DFT results

1. borosilicate glass with an atomic ratio B:Si = 4:15 (modeled as Si30B8O72), reaction B-O + H2 → B-H + H-O of one molecule with one B-O bond, for one 1.37 Å bond taken as typical, with O (linking 1 B and 1 Si at 118°) displaced from the attacked B (3-fold coordinated by O): r²SCAN+rVV10 (remark: the glass is a bond-switching model; the attacked bond doesn't fully break) transition-state ΔZPE with respect to the free molecule and the bare glass 0.16 eV, zero-point energy correction to the reaction energy (relative to the free gas and the empty glass) 0.29 eV
2. LaAlO3 in the amorphous state, reaction Al-O + NH3 → Al-NH2 + H-O of one molecule with one Al-O bond, for one 1.81 Å bond taken as typical, with O (coordinated to 2 Al and 2 La, at 94°, 97° and 158° to the bond) displaced from the attacked Al (4-fold coordinated by O): r²SCAN+rVV10 (remark: a learned potential made the glass; other bonds change too; rough, as the saddle's unstable mode wasn't resolved; the attacked bond doesn't fully break) transition-state ΔZPE with respect to the free molecule and the bare glass 0.09 eV